Calculated properties

CuHf₃N₃Se₂ (space group R3̄m, No. 166) / r²SCAN / volume: 15 Å³/atom
MnOs₃Y₂ (space group P6₃/mmc, No. 194) / r²SCAN / shear modulus: 47 GPa / Young's modulus: 129 GPa
NiO₈Re₂(0001) surface (space group P3̄m1, No. 164) / HSE06, with the vacuum from r2SCAN+rVV10 / ionisation energy by HSE06: 9.52 eV / electron affinity by HSE06 at the most stable face: 4.49 eV
Cl₂HfSe₄W (space group C2, No. 5) / the study of doping limits (r2SCAN+rVV10, against HSE06's band edges) / n-type doping limit below the conduction-band bottom: 0.49 eV
BiO₃Sr (space group P4₂/n, No. 86) / HSE06 / calculated band gap: 1.1 eV
CsRhRuSc₃Sn (space group I4/mmm, No. 139) / r²SCAN / calculated band gap: 0.0 eV
In₇O₁₂Sc (space group C2/c, No. 15) / r²SCAN / bulk modulus: 169 GPa
ordered Rb₀.₄K₀.₆ReO₄ (space group I4̄, No. 82) / r²SCAN / formation energy: -2.0 eV/atom
Sc2TiO5 (space group C2/c) / r²SCAN / density: 3.95 g/cm³ / energy above competing phases: 31 meV/atom / cohesive energy: 6.99 eV/atom
Ba₃GeO₅(101) surface (space group P4/ncc, No. 130) / the study of adsorption in HSE06+D4 (starting from r2SCAN's structures) (remark: at this coverage) / adsorption energy of H by HSE06+D4: -0.30 eV
CsIrO₃ (space group P6₃/mmc, No. 194) / r²SCAN / density: 6.79 g/cm³ / energy above competing phases: -15 meV/atom / cohesive energy: 4.45 eV/atom
ordered TaTe₀.₂₅SeS₀.₇₅ (space group R3m, No. 160) / r2SCAN+D4 / magnetic moment: 0.0 μB/atom
F₄₈In₈LaSc₇ (space group R3̄, No. 148) / r2SCAN0 / formation energy: -3.6 eV/atom
GeMnO₄ (space group P4₂/m, No. 84) / r²SCAN / formation energy: -1.9 eV/atom
Sc2Mg3Pb3 (space group P63/mcm) / r²SCAN / formation energy: -0.3 eV/atom
Mg₃O₆Sc₂ (space group C2/m, No. 12) / HSE06 / calculated band gap: 6.0 eV